First-principles data

[harmonic transition-state theory on optB88-vdW//rev-vdW-DF2] loss of one H atom from adsorbed CH3CH2OH to the Rh(111) surface, leaving CH2CH2OH* and H*, at a fluorine precoverage of 9.9 atoms per nm², surface cell area 1.01 nm² (remark: the same calculation in rev-vdW-DF2 missed its lab check on clean surfaces' barriers): log10 of the forward rate coefficient in s⁻¹ at 200 °C = 3.1, log10 of the forward rate coefficient in s⁻¹ at 300 °C = 4.6, log10 of the forward rate coefficient in s⁻¹ at 400 °C = 5.7, log₁₀(k_−1/s⁻¹), reverse step, per site with θ = 1 for each reacting adsorbate, T = 300 °C = 10.2
[PBEsol on HSE06 geometries] monoclinic zirconia, substitutional manganese impurity at the zirconium site (MnZr), charge -2, spin 5/2, about C1 symmetry, nucleus: O with 3 Zr at 2.11 to 2.20 Å and 1 Mn at 2.23 Å, 2.23 Å from the atom with the most spin, mean of 2 alike: ¹⁷O hyperfine coupling (Axx + Ayy + Azz)/3 = -6.43 MHz, anisotropic part b of the ¹⁷O hyperfine interaction (A∥ = a_iso + 2b) = -0.89 MHz, ¹⁷O nuclear quadrupole coupling e²Qq/h = -0.74 MHz, spin-up minus spin-down electron count in the atom's Voronoi cell = 0.043 electrons
[ωB97X-D3(BJ)] transition state of the gas-phase ligand exchange AlH(CH3)2 + Si(CH3)3(N(CH3)2) → Al(N(CH3)2)(CH3)2 + SiH(CH3)3, singlet PES: Si···H separation in the nascent bond = 1.63 angstrom, Mayer bond order of the incipient Si···H bond = 0.55
[HSE06//r2SCAN+rVV10] initially clean α-Al2O3(0001) surface after adsorption of 7.3 HF molecules per nm², removal of one surface atom as AlF3(g), 1.37 nm² surface cell (remark: not checked against measurements; a rebuilt layer, which a real surface needn't reach; an upper bound): E_rem, lowest value among the sites found, any ligands sourced from the surface = 3.44 eV
[DFT-HSE06] beta-gallium oxide, vacancy–titanium defect pair (VO–TiGa), mean bond lengths 2.00 Å to the 6 O neighbours of the Ga site and 2.01 Å to the 4 Ga neighbours of the O site, net magnetization 0 μB at charge +3 and 1 μB at charge +2 (remark: one charge is never the lowest (negative U); the pair isn't bound at some charges; such values missed their lab check): reorganization energy in charge state +3, from the optimized geometry of charge state +2 = 1.07 eV, HR factor, q = +3, starting at the q = +2 geometry = 19, effective vibrational quantum ħΩ at charge +3 along the generalized coordinate Q between charge states +3 and +2 = 50 meV, reorganization energy in charge state +2, from the optimized geometry of charge state +3 = 1.10 eV, HR factor, q = +2, starting at the q = +3 geometry = 20, effective vibrational quantum ħΩ at charge +2 along the generalized coordinate Q between charge states +3 and +2 = 49 meV
[RPBE-D3(0) on r2SCAN+rVV10 geometries] one O atom on free-standing graphene with a six-atom hole (one ring) whose 6 rim atoms are replaced by O (remark: r2SCAN+rVV10 missed the one such barrier measured; the top is that of leaving the landing site, not of the opening itself; changing places with one of the sheet's atoms may be far easier; partly strain, at r2SCAN+rVV10's lattice constant): relative energy ΔE at the permeation TS (vs. free atom) = -0.20 eV, through-sheet TS energy relative to ½ O2 = 2.69 eV, energy relative to an adatom on the pristine sheet, at the transition state for passing through = 1.62 eV
[DFT-r2SCAN] amorphous In-Ga oxide (In:Ga = 1:2), In atom (with a share of the trapped electrons; neighbours O at 2.12, 2.14 and 2.16 Å; nearest metal Ga at 2.74 Å; 1.78 Å from the defect) at an O vacancy (charge 0; the missing O was bonded to 2 In and 1 Ga; nearest metals In at 1.8 Å, Ga at 1.8 Å, In at 2.5 Å, Ga at 3.6 Å and Ga at 3.6 Å) (remark: a learned potential made the glass): change in atomic-sphere s occupancy Δns (same atom, with the defect minus without) = 0.14
[r2SCAN+rVV10//rev-vdW-DF2] the reaction Mo(CH2CHCH2)4* → Mo(CH2CHCH2)3(CH2CHCH)* + H* on Mo(110) precovered with 9.1 NH per nm², 1.75 nm² cell (remark: the same calculation in rev-vdW-DF2 missed its lab check on clean surfaces' barriers; the layer rearranges into a higher form than its reference, and a lower one may exist; the layer has a lower arrangement that the search missed; a lower path may have been missed): energy barrier for the surface reaction from the adsorbed initial state = 0.99 eV
[DD-PBE0 on HSE06 geometries] rutile titanium dioxide, substitutional chromium impurity at the titanium site (CrTi), charge +1, spin 1/2, about C1 symmetry, nucleus: Ti with 6 O at 1.92 to 2.00 Å, 2.96 Å from the atom with the most spin (remark: not checked against measurements): CQ(⁴⁷Ti) = -22.9 MHz
[harmonic transition-state theory on r2SCAN+rVV10//rev-vdW-DF2] reaction Si2Cl6* → SiCl2SiCl3* + Cl* on Si-terminated Mo3Si(110) precovered with 3.0 CO per nm², surface cell area 1.35 nm² (remark: the same calculation in rev-vdW-DF2 missed its lab check on clean surfaces' barriers; DFT didn't follow the whole path; may be too fast, as any rise to the separated fragments isn't counted): log10 of the forward rate coefficient in s⁻¹ at 200 °C = 10.7, log10 of the forward rate coefficient in s⁻¹ at 300 °C = 10.9, log10 of the forward rate coefficient in s⁻¹ at 400 °C = 11.0
[r2SCAN+rVV10] HfAl2O5 in the amorphous state, reaction Al-O + HCl → Al-Cl + H-O of one molecule with one Al-O bond, at one 1.99 Å bond of the attacked AlO5 unit, selected for low transition-state energy, the leaving O bound to 2 Al and 1 Hf at 86° and 130° from the bond (remark: this method missed its lab check on reaction energies; a learned potential made the glass; other bonds change too; the search is unsure in glasses with a metal; the molecule falls apart with no barrier): reaction Gibbs energy at 25 °C and 1 bar partial pressure of each gas = 0.28 eV, reaction Gibbs energy at 400 °C and 1 bar partial pressure of each gas = 0.92 eV, reaction Gibbs energy at 900 °C and 1 bar partial pressure of each gas = 1.75 eV
[HSE06 on r2SCAN geometries] amorphous indium gallium zinc oxide with an atomic ratio of In:Ga:Zn = 2:3:1, O atom (bonded to 1 In and 2 Ga; 3.89 Å from the defect) at an O vacancy (charge +2; the missing O was bonded to 1 In and 2 Ga; nearest metals Ga at 2.3 Å, Ga at 2.4 Å, In at 2.6 Å, Zn at 2.8 Å and Ga at 3.1 Å) (remark: such values missed their lab check; a learned potential made the glass; includes a lasting rearrangement of the glass): ¹⁷O QCC (C_Q) = 4.76 MHz
[ωB97M-V/C-PCM//B3LYP-D4] aqueous reaction with reactants NH2OH and Si2H6 and products SiH2(ONH2)(SiH3) and H2, 1 molar in pure water, molecules treated as undissociated, explicit solvent omitted (remark: checked against only a few measurements): free energy of reaction ΔGr (T = 25 °C) = -44.3 kJ mol⁻¹
[DFT-PBEsol] Nb diffusion along the (11-21)[1-100] symmetric tilt grain boundary in hcp Ru (remark: the same calculation in r2SCAN missed its lab check): energy barrier for migration along [1-100] of the pair formed by Nb on a Ru site and a Ru vacancy = 1.64 eV, energy barrier for migration along [11-2-6] of the pair formed by Nb on a Ru site and a Ru vacancy = 1.64 eV
[RPBE//r2SCAN+rVV10] β-phase ZrF4(-111), ligand transfer F* + Al(C2H5)3 → C2H5* + AlF(C2H5)2, which hands C2H5 to a top Zr atom (originally bonded to 6 F), 1.80 nm² surface cell (remark: not checked against measurements): energy of the deepest well located, relative to the separated reactants = 0.31 eV, energy of the separated products relative to the most strongly bound state found = 0.12 eV
[DFT-r2SCAN] Ti2CN (space group I41/amd), K migration by the vacancy mechanism, an ordered alloy, on Ti's site, paired with a vacancy of Ti (remark: not checked against measurements; activation energies built on it missed their lab check): migration barrier in all three dimensions = 4.59 eV, highest saddle-point energy for solute jumps, relative to the most stable solute–vacancy pair = 2.66 eV